{"compound": "the reaction Ru(cymene)(chd)* → Ru(cymene)* + chd* on Ru(0001) precovered with 10.1 H per nm²", "system": "1.59 nm² cell, chd: 1,3-cyclohexadiene, cymene: p-cymene", "method": "harmonic transition-state theory on r2SCAN+rVV10//rev-vdW-DF2", "remark": "the same calculation in rev-vdW-DF2 missed its lab check on clean surfaces' barriers; the layer rearranges into a higher form than its reference, and a lower one may exist; the search may have missed a lower arrangement of the layer; the path may rise further; only an estimate, as no saddle converged; may be too fast, as any rise to the separated fragments isn't counted", "log10 of the forward rate constant in s⁻¹ (200 °C)": 0.1, "log10 of the forward rate constant in s⁻¹ (300 °C)": 2.4, "log10 of the forward rate constant in s⁻¹ (400 °C)": 4.0}
{"compound": "TiO2:Sc,Li (rutile, 1 Sc_Ti + 1 Li_i in 16 f.u.)", "system": "lowest arrangement found, stress-free, space group P1", "method": "r2SCAN+rVV10", "remark": "not checked against measurements; the rutile cell can't hold a distortion that may lower it", "mean bond length of Ti [Å]": 1.951, "shortest bond of Ti [Å]": 1.838, "effective coordination number of Ti": 5.8, "largest displacement of Ti from its ideal site [Å]": 0.25, "mean bond length of Sc [Å]": 2.075, "shortest bond of Sc [Å]": 2.056}
{"compound": "wurtzite GaN", "space_group": "P63mc", "system": "Sn on Ga's site next to interstitial N, charge 0, C1 but nearly Cs symmetry, local vibrational mode: the highest of 4", "method": "r2SCAN", "isotope shift of the harmonic wavenumber (¹⁵N in place of ¹⁴N at the defect's N) [cm-1]": -15.7, "isotope shift of the harmonic wavenumber (¹⁵N in place of ¹⁴N at an N 1.57 Å from the defect's N) [cm-1]": -14.3}
{"compound": "hydroxylated bixbyite Y2O3(111), with 3.1 bridging OH per nm²", "system": "surface Y atom (bonded to 5 O, and to N of the adsorbate; 1.3 Å below the adsorbate-free surface's top heavy atom; one of 2 alike) beside the adsorbed product of the step O-H* + Ti(NMe2)4 → O-Ti(NMe2)3* + HNMe2, coverage 0.52 per nm²", "method": "HSE06 ΔSCF on r2SCAN+rVV10 geometries", "remark": "its lab check passed, but had no case like this; its calibration, in a metal, may not carry over; the product may have lower forms; less sure for a transition metal in a compound", "core-level Y 3d5/2 binding energy (from the vacuum level of the adsorbate-free surface, calibrated to one measured line) [eV]": 160.16}
{"compound": "OH adsorbed on Mo(110) precovered with 10.7 CO per nm²", "system": "1.12 nm² cell", "method": "r2SCAN+rVV10//rev-vdW-DF2", "remark": "the same calculation in rev-vdW-DF2 missed its lab check on clean surfaces", "formation energy (against H2O(g) and H2(g)) [eV]": -1.08, "change in adsorption energy from the clean surface (positive if weaker) [eV]": 0.48}
{"compound": "near-surface S diffusion into the Si-terminated (112) slab of tetragonal WSi2", "system": "1.2 S atoms/nm², from its most stable site up to 2.15 Å deep to that 2.15 to 4.3 Å deep", "method": "r2SCAN+rVV10 on rescaled rev-vdW-DF2 geometries", "remark": "not checked against measurements; metastable, as a structure with a displaced host atom lies over 1 eV lower; a lower route may have been missed; the saddle leads to a state with a displaced host atom; not the effective barrier, as the route passes a lower minimum that would trap the atom", "energy of the saddle point relative to the starting site (without zero-point energy) [eV]": 2.26}
{"compound": "adsorbate-free Rh(111)", "system": "Cl atom (bonded to W, and to Rh of the surface; one of 2 alike) of intact adsorbed WCl6, coverage 1.01 per nm²", "method": "r2SCAN ΔSCF on r2SCAN+rVV10 geometries", "remark": "its lab check passed, but had no case like this; at best metastable, as a reacted form is lower", "core-level Cl 2p3/2 binding energy (from the Fermi level, calibrated to one measured line) [eV]": 198.49}
{"compound": "Ge-I", "system": "C–vacancy pair (C(Ge)–Va(Ge)), at the measured lattice, charge -2, C3v symmetry, atom: the defect's C, with 3 Ge as neighbours", "method": "r2SCAN", "on-site force constant (stiffest axis, with all other atoms held) [eV/Å²]": 16.7, "on-site force constant (middle axis, with all other atoms held) [eV/Å²]": 16.7, "on-site force constant (softest axis, with all other atoms held) [eV/Å²]": 3.20}
{"compound": "the reaction SiClF2* → SiClF* + F* on Si/Ti-terminated Ti5Si3(0001)", "method": "rev-vdW-DF2", "remark": "not checked against measurements; the program warned about an electronic state", "reaction energy (each species adsorbed separately) [eV]": -1.06}
{"compound": "Si0.5Ge0.5(100) bearing OH at every dimer Si and H at every dimer Ge, on alternate sides of the dimer row", "system": "reaction O-H* + SiH3(NiPr2) → O-SiH3* + HNiPr2 (first ligand exchange), 1.22 nm² cell", "method": "transition-state theory on r2SCAN+rVV10", "remark": "this method missed its lab check on barriers; one random arrangement of the alloy", "log10 of the rate constant of crossing the barrier in s⁻¹ (from the adsorbed state, 100 °C)": 6.5, "log10 of the rate constant of crossing the barrier in s⁻¹ (from the adsorbed state, 200 °C)": 7.7, "log10 of the rate constant of crossing the barrier in s⁻¹ (from the adsorbed state, 300 °C)": 8.4, "log10 of the rate constant of crossing the barrier in s⁻¹ (from the adsorbed state, 400 °C)": 9.0}
{"compound": "gas-phase reaction GaCl2(Me-amd) → GaCl2 + Me-amd", "system": "Me-amd: N,N'-dimethylacetamidinato", "method": "a collision-limit estimate on r2SCAN-D4//PBE0-D3(BJ)", "remark": "not checked against measurements", "log10 of an upper bound on the high-pressure rate constant in s⁻¹ (200 °C)": -21.8, "log10 of an upper bound on the high-pressure rate constant in s⁻¹ (300 °C)": -14.5, "log10 of an upper bound on the high-pressure rate constant in s⁻¹ (400 °C)": -9.3}
{"compound": "OH-terminated α-cristobalite SiO2(101) with 4.9 single Si-OH groups per nm²", "system": "band of the O-H stretch of weakly hydrogen-bonded OH bonded to Si (the higher in wavenumber of 2 such; 2 modes per cell) at the reacting site after the step O-SiMe3* + AlCl3 → O-AlCl2* + SiMe3Cl (earlier: SiMe3(NMe2) binds at O-H and loses NMe2 as HNMe2), 1.6 nm² cell", "method": "rev-vdW-DF2", "remark": "not checked against measurements; the product may have lower forms", "infrared intensity (per cell, field normal to the surface) [km/mol]": 17}
{"compound": "a-InGaO (In:Ga = 2:1)", "system": "Ga atom (bonded to 5 O at 1.84 to 2.16 Å), defect-free, quenched sample 6", "method": "r2SCAN", "remark": "such values missed their lab check; a learned potential made the glass", "quadrupole coupling C_Q of ⁷¹Ga [MHz]": 17.2, "field-gradient asymmetry η": 0.11}
{"compound": "Cl-for-O substitution in amorphous In-Ga oxide with 1 In to every 2 Ga", "system": "at an O site originally bonded to Ga at 1.88 Å, Ga at 1.94 Å, Ga at 2.03 Å, Ga at 2.07 Å", "method": "DD-PBE0", "remark": "a learned potential made the glass; not checked against measurements; one site in one model; includes a lasting rearrangement of the glass", "Fermi level, counted upwards from the conduction band minimum, at which the ion takes two electrons and parts into a neutral O vacancy and a distant ion (charge +1) [eV]": -0.34}
{"compound": "first transition state in the aqueous cleavage of the Si-H bond of Si(SiH3)F2-H (a cluster model of silicon) by water (helped by NH3)", "system": "3 further explicit waters, etchant at 1 mol/L, associative path; at this point: Si-O forms and 2 H transfers", "method": "B3LYP-D4/C-PCM", "Si-H distance (bond to the leaving group) [Å]": 1.477, "magnitude of the imaginary frequency [cm-1]": 595, "Si-O distance (forming bond) [Å]": 1.942, "angle between the forming bond and the bond to the leaving group [degrees]": 84}
{"compound": "corundum-type Ga2O3", "system": "Ga-site Ni (Ni(Ga)), charge -1, 2 unpaired electrons, no free-carrier scattering, averaged over directions", "method": "r2SCAN + T-matrix and Boltzmann transport", "remark": "this method missed its lab check on dopants that give free carriers; the defect's scattering is probably a little low; leaves out scattering by the defect's spin or reorientation", "threshold defect concentration (lowering the lattice thermal conductivity at 300 K by 10%) [cm⁻³]": 7.7e+20}
{"compound": "excess Ge atom in non-crystalline TiB2", "system": "relaxed from the largest voids, mean over sites", "method": "PBEsol on r2SCAN geometries", "remark": "the same calculation in r2SCAN missed its lab check; a learned potential made the glass; other atoms move most in some hops; the glass settled further at some sites; some hops end in hardly any well; some hops don't start from their lowest state; single hops understate the barrier to diffusion", "barrier of the easiest single hop [eV]": 1.91}
{"compound": "amorphous HfO2 surface with an OH density of 6.7 nm⁻²", "system": "reaction O-AlMe2* + H2O → O-AlMe(OH)* + CH4 (co-reactant's ligand exchange; following O-H* + AlMe3 → O-AlMe2* + CH4; the grafted Al is bonded to one O and one OH of the surface), 1.19 nm² cell", "method": "r2SCAN+rVV10", "remark": "not checked against measurements; one patch of a glass that a learned potential made", "adsorption energy before reaction (negative if bound) [eV]": -0.82, "reaction energy (from the separated reactants to the separated products, at the best site found) [eV]": -2.17}
{"compound": "wurtzite ZnO", "space_group": "P63mc", "system": "Ag on Zn's site next to a vacancy of O, net spin 1 μB at charge +2 and 0 μB at charge +1", "method": "HSE06", "remark": "one vibration describes it poorly; from an extrapolated curve; such values missed their lab check", "Huang Rhys factor (charge +2, from the geometry of charge +1)": 59}
{"compound": "Ga7AlAs8", "space_group": "F-43m", "system": "Hf on Al's site, an ordered alloy, with the pure elements as reservoirs", "method": "rev-vdW-DF2 with HSE06 band edges", "remark": "not checked against measurements", "formation energy with Fermi level in mid gap [eV]": 1.17, "most stable charge with Fermi level in mid gap [e]": 1}
{"compound": "a-InGaZnO4 (6.9 OH/nm²)", "system": "band of the rock of CH3 bonded to Sn (the lower in wavenumber of 2 such; 3 modes per cell) at the reacting site before the step O-SnMe3* + H2O → O-SnMe2(OH)* + CH4 (earlier: SnMe4 binds at O-H and loses Me as CH4), 1.2 nm² cell", "method": "rev-vdW-DF2", "remark": "such values missed their lab check in r2SCAN+rVV10; one small patch, and a learned potential made the glass", "harmonic wavenumber (intensity-weighted mean) [cm-1]": 704}
{"compound": "clean (10-10)-oriented AlN surface", "system": "surface Al atom (bonded to 3 N, and to F of the adsorbate; 0.1 Å below the adsorbate-free surface's top heavy atom) beside reacted hexafluoroacetylacetone (enol) (split into C5H2F5O2 (on Al and N) and F (on Al)), coverage 1.08 per nm²", "method": "PBEsol ΔSCF on r2SCAN+rVV10 geometries", "remark": "its lab check passed, but had no case like this; other products may be lower", "core-level Al 2p3/2 binding-energy shift (relative to the substrate's own line) [eV]": 0.86}
{"compound": "diffusion of the pair of substitutional S and a vacancy on Si sites along the coincidence interface of Si-terminated CoSi2(111) with Si-terminated 3C-SiC(111)", "system": "matched at 9:13 surface cells, rotated by 13.9°, SiC strained by 1.5% and 1.5%", "method": "PBEsol", "remark": "the same calculation in r2SCAN missed its lab check; an idealized interface", "migration barrier (along [-101]) [eV]": 2.64, "migration barrier (along [1-21]) [eV]": 2.64, "migration barrier in the easiest direction minus the bulk's [eV]": 0.78, "migration barrier in the easiest direction minus the bulk's, plus the segregation energy [eV]": -0.85}
{"compound": "abstraction reaction HfF4 + SiCl3 → HfF3 + SiCl3F in the gas phase", "method": "transition-state theory with Eckart tunneling on r2SCAN-D4//ωB97X-D3(BJ)", "remark": "not checked against measurements; part of the path wasn't followed, so the barrier may be higher; strong spin-orbit coupling is left out", "log10 of the rate constant in cm³ molecule⁻¹ s⁻¹ (100 °C, high-pressure limit)": -17.4, "log10 of the rate constant in cm³ molecule⁻¹ s⁻¹ (200 °C, high-pressure limit)": -16.8, "log10 of the rate constant in cm³ molecule⁻¹ s⁻¹ (300 °C, high-pressure limit)": -16.4, "log10 of the rate constant in cm³ molecule⁻¹ s⁻¹ (400 °C, high-pressure limit)": -16.1}